When V4Mo (No. 166) (at p = 12 GPa) is calculated with TM, the atomic volume is 13.0 A^3/atom.